[r2SCAN meta-GGA] tetragonal SrPt4Zn8 (I4/mmm, no. 139): field gradient Vzz (Sr) = 4.74 ×10²¹ V/m², field gradient's asymmetry (Sr) = 0.00, quadrupole coupling size (Sr) = 34.9 MHz, highest NQR line (Sr) = 5.82 MHz
[r2SCAN meta-GGA] YHfRu2 (P4/mmm): reflectance (450 nm) = 39 %, reflectance (550 nm) = 46 %, reflectance (633 nm) = 51 %, reflectance (650 nm) = 52 %
[r2SCAN meta-GGA] trigonal Sr2Zn2O2TeS (P3m1, no. 156): volume = 21.3 Å³ per atom
[r2SCAN meta-GGA] tetragonal Nb2VCo9 (P4/mmm, no. 123) (remark: metallic, and in good metals electrons carry most of the heat): bulk over shear modulus = 2.11, longitudinal sound speed = 6.38 km/s, transverse sound speed = 3.44 km/s, mean sound speed = 3.84 km/s, Debye temperature = 506 K, minimum lattice thermal conductivity = 1.4 W/(m K)
[r2SCAN+U shifted to the HSE06 gap] monoclinic MgNiGe2O6 (C2/c, no. 15): refractive index at long wavelengths = 1.78, electronic permittivity = 3.16, refractive index at 589 nm = 1.81, birefringence at long wavelengths = 0.040, birefringence at 589 nm = 0.042, Abbe number = 42
[HSE06 hybrid DFT] tetragonal CuMnGaS4 (P4_122, no. 91): calculated least direct gap = 0.96 eV
[r2SCAN meta-GGA] tetragonal Li4Hg3Bi (I4/mmm, no. 139): interband ε2 (0.5 eV) = 26, interband ε2 (0.75 eV) = 30, interband ε2 (1 eV) = 28, interband ε2 (1.25 eV) = 44, interband ε2 (1.5 eV) = 68, interband ε2 (2 eV) = 23
[HSE06 hybrid DFT] monoclinic Na2AgNiF6 (P2_1/c, no. 14): calculated least direct gap = 2.04 eV
[HSE06 hybrid DFT] Tutton salt Cs2Ni(SO4)2·6H2O: calculated band gap = 6.36 eV
[r2SCAN+rVV10 shifted to the HSE06 gap] tetragonal CuCd2GaTe4 (I-42m, no. 121): refractive index at 589 nm (across c) = 3.50, refractive index at 589 nm (along c) = 3.39
[r2SCAN meta-GGA] BaSrIn2 (P4/mmm): mean Bader basin volume (Ba) = 31.8 Å³, mean Bader basin volume (Sr) = 21.6 Å³, mean Bader basin volume (In) = 45.4 Å³
[r2SCAN meta-GGA] rhombohedral Ca3Ni8Pd (R-3m, no. 166): field gradient Vzz (Pd) = -14.5 ×10²¹ V/m², field gradient's asymmetry (Pd) = 0.00, quadrupole coupling size (Pd) = 232 MHz, highest NQR line (Pd) = 69.5 MHz
[r2SCAN+rVV10] orthorhombic Ba3NbAs3O (Pnma, no. 62): electron mass (along a) = 1.0 m_e, electron mass (along b) = 1.1 m_e, electron mass (along c) = 1.4 m_e
[r2SCAN+rVV10] Cs2Rb3Br5 (C2/m): hole mass (at 19° from the normal to the ab plane) = 2.1 m_e, hole mass (at 19° from a) = 9.1 m_e, hole mass (along b) = 13 m_e
[r2SCAN+rVV10] rhombohedral SrSnS3 (R-3, no. 148): mean Bader basin volume (Sr) = 19.4 Å³, mean Bader basin volume (Sn) = 14.9 Å³, mean Bader basin volume (S) = 31.3 Å³
[r2SCAN meta-GGA] hexagonal Ti4C2AsTe (P-6m2, no. 187): formation energy = -0.91 eV per atom
[r2SCAN+rVV10] monoclinic SrAg2SnSe2S2 (C2, no. 5): quadrupole coupling size (S) = 18.9 MHz, highest NQR line (S) = 10.1 MHz
[r2SCAN meta-GGA] tetragonal MgNiAs (P4/nmm, no. 129): resistivity times mean free path along worst axis = 17.3 ×10⁻¹⁶ Ω m²
[r2SCAN+rVV10 shifted to the HSE06 gap] triclinic C6H24Cl6N3Sb (P-1, no. 2): refractive index at 589 nm (at 30° from c) = 1.72, refractive index at 589 nm (at 51° from b) = 1.74, refractive index at 589 nm (at 26° from a) = 1.78
[r2SCAN meta-GGA] orthorhombic Sc3CSe2 (Immm, no. 71): interband ε2 (3 eV) = 8.9, interband ε2 (5 eV) = 7.2
[HSE06 hybrid DFT] orthorhombic AgMnPdO4 (Imma, no. 74): sizes of the largest moments within atomic spheres (Mn) = 3.41 μB
[r2SCAN shifted to the HSE06 gap] RbCrPuO6 (P21): refractive index at 589 nm (at 33° from a) = 1.75, refractive index at 589 nm (along b) = 1.93, refractive index at 589 nm (at 42° from c) = 1.98
[r2SCAN meta-GGA] monoclinic MnAu6In (C2/m, no. 12): states at the Fermi level = 0.32 per eV per atom
[r2SCAN meta-GGA] monoclinic V2Mo2C3 (C2/m, no. 12): absorption of a small sphere in water (400 to 700 nm) = 12 μm²/μm³, absorption of a small sphere in water (700 to 1350 nm) = 4.3 μm²/μm³
[r2SCAN+U] monoclinic Be2MnCl6 (C2/c, no. 15): energy above hull = 38 meV/atom, density = 2.26 g/cm³
[r2SCAN+U shifted to the HSE06 gap] trigonal AgMgCrF6 (P-31c, no. 163): refractive index at long wavelengths = 1.52, electronic permittivity = 2.30, refractive index at 589 nm = 1.53, birefringence at long wavelengths = 0.013, birefringence at 589 nm = 0.012, Abbe number = 52
[HSE06 hybrid DFT] orthorhombic RbVO(PO4) (rubidium vanadyl phosphate) (P2_12_12_1, no. 19): sizes of the largest moments within atomic spheres (V) = 0.70 μB
[r2SCAN+rVV10] Fr3TcO3 (P21/m): hole mass (along b) = 3.6 m_e
[r2SCAN meta-GGA] monoclinic Mg5Zn2 (C2/c, no. 15): plasma frequency = 5.07 eV, rms Fermi velocity = 7.59 ×10⁵ m/s, resistivity times mean free path = 15.8 ×10⁻¹⁶ Ω m², lowest plasma frequency = 4.81 eV, highest plasma frequency = 5.38 eV, resistivity times mean free path along best axis = 14.4 ×10⁻¹⁶ Ω m²
[r2SCAN+rVV10] tetragonal Zn2SnSb2 (I4cm, no. 108): shear modulus = 24.7 GPa, Young's modulus = 64.1 GPa, Poisson ratio = 0.30, density = 6.54 g/cm³, hydrostatic bulk modulus = 53.1 GPa, universal anisotropy index = 0.20
[r2SCAN meta-GGA] CaNiRh2C (P4/mmm): colour CIELAB (L*) = 81, colour CIELAB (a*) = 2, colour CIELAB (b*) = 9, colour CIELAB (C*) = 9
[r2SCAN meta-GGA] monoclinic Pd3Pt2Bi2 (C2/m, no. 12): mean Bader charge (Pd) = -0.15 e, mean Bader charge (Pt) = -0.53 e, mean Bader charge (Bi) = 0.76 e